{"formula": "C10H6N2O4", "sg": "P-1", "xc": "r²SCAN+D3(BJ)", "remark": "without LO-TO splitting", "top optical phonon [cm-1]": 3271}
{"formula": "Mg2SnSiN4", "sg": "I-4", "case": "-4.5% biaxial strain in the (001) plane", "xc": "r2SCAN", "volume [Å³/atom]": 11.7}
{"formula": "zinc nitride (ZnN6)", "sg": "C2", "case": "at p = 4 GPa", "xc": "PBEsol", "calculated band gap [eV]": 2.85}
{"formula": "In2Al3N3P2", "sg": "R3m", "case": "+3% strain applied along the [0001] axis", "xc": "HSE06", "density of states within about 0.2 eV of the Fermi level [states/eV per atom]": 0.051}
{"formula": "Ba2IrAu intermetallic", "sg": "R3m", "case": "+2.4% biaxial (0001) strain at constant perpendicular cell length", "xc": "r2SCAN", "mean distance to the nearest neighbour [Å]": 3.038, "shortest distance from Au to its first shell of neighbours [Å]": 2.717, "longest distance from Au to its first shell of neighbours [Å]": 2.717}
{"formula": "Sr3Pd intermetallic", "sg": "P6322", "xc": "r2SCAN", "remark": "doubtful: the average over energy may be far from the value at the Fermi level itself, and can even change the other way", "density of states within about 0.2 eV of the Fermi level [states/eV per atom]": 0.583}
{"formula": "ScB6As7", "sg": "R3", "xc": "GFN1-xTB (tight binding)", "calculated smallest direct gap [eV]": 0.827}
{"formula": "TaNb2Se6H3", "sg": "Cm", "case": "ordered Cm structure with 33% unlike-atom pairs", "xc": "HSE06+D3", "density [g/cm³]": 6.998, "mean distance to the nearest neighbour [Å]": 2.287, "lattice constant a [Å]": 5.876, "lattice constant b [Å]": 10.18, "lattice constant c [Å]": 13.53, "β of the conventional cell [°]": 98.33}